## initially bare 4H-SiC(112̄0) slab + 3.7 F nm⁻², removal of one surface atom as SiF(g), surface unit cell of 1.07 nm²
HSE06//r2SCAN+rVV10 results
remark: not checked against measurements; an upper bound
removal energy (at the easiest site found, with any ligands taken from the surface): 5.27 eV

## OH/H-terminated GaN(101̄0) (OH on every top Ga, H on every top N) with 1.0 HF nm⁻² adsorbed, removal of one surface atom as NH3(g), surface unit cell of 0.99 nm²
HSE06//r2SCAN+rVV10 results
remark: not checked against measurements; a rebuilt layer, which a real surface needn't reach; an upper bound
removal energy (at the easiest site found, with any ligands taken from the surface): 0.33 eV